First-principles data

crystal & symmetry & case & theory & remark & result \\
\hline
Li2BeCl4 & R-3 & - & r2SCAN0 & - & calculated E$_{g}$ 8.5 eV \\
Pb2SbBr & R-3m & - & r2SCAN+rVV10 & - & magnetization M 0.0 Bohr magnetons per atom \\
CoBe$_{3}$O(101) slab & P$\bar{4}$m2 & no spin & PBEsol & - & γ$_{surf}$ 2.3 J/m² \\
PbHg$_{2}$F$_{6}$(101) slab & Cmce & - & r2SCAN & perhaps lowered by a distortion & γ$_{surf}$ 0.3 J/m² \\
Sr$_{4}$O$_{2}$(SO$_{4}$)S & P1 & - & r2SCAN & - & mass per unit volume 4.01 g/cm3; energy above the convex hull of competing phases 77 meV/atom; E$_{coh}$ 5.05 eV per atom \\
La$_{3}$ScGe$_{3}$ & P$\bar{6}$2m & - & r2SCAN & - & mass per unit volume 5.92 g/cm3; energy above the convex hull of competing phases 266 meV/atom; E$_{coh}$ 4.63 eV per atom; DOS at E$_{F}$ 0.39 per eV per atom \\
GaMoTe$_{2}$ & C2/m & - & r2SCAN+rVV10 & - & mass per unit volume 5.74 g/cm3; energy above the convex hull of competing phases 55 meV/atom; E$_{coh}$ 3.80 eV per atom; DOS at E$_{F}$ 0.23 per eV per atom \\
ScGe$_{3}$N$_{5}$ & I4/m & - & r2SCAN & - & formation enthalpy -0.5 eV per atom \\
RuNb$_{2}$O$_{5}$ & P$\bar{1}$ & - & r2SCAN & - & formation enthalpy -2.5 eV per atom \\
Ta$_{12}$O$_{11}$ & P4/mmm & - & r2SCAN & - & mean atomic volume 13 Å3/atom \\
BaBiAs$_{2}$ & C2/m & - & r2SCAN & - & mean atomic volume 31 Å3/atom \\
FeP$_{3}$N$_{6}$ & I$\bar{4}$2d & - & r2SCAN+rVV10 & - & formation enthalpy -0.4 eV per atom \\
YMgGaO$_{4}$ & Pnma & - & r2SCAN & - & mass per unit volume 4.68 g/cm3; E$_{coh}$ 5.86 eV per atom \\
MoRu7 & P-6m2 & - & PBEsol+DMFT at 600 K with a fixed double counting & - & share of the density of states projected onto magnetic ions at the poorer gap edge in dynamical mean-field theory (0 if there is no gap or a wide band sets it) 0.00 % \\
V$_{2}$WO$_{7}$ & P$\bar{1}$ & - & r2SCAN+U+rVV10 & - & calculated minimum direct energy gap 0.53 eV \\
Bi$_{3}$InIr$_{4}$O$_{14}$(20$\bar{2}$5) slab & R$\bar{3}$m & - & r2SCAN & - & γ$_{surf}$ 1.4 J/m² \\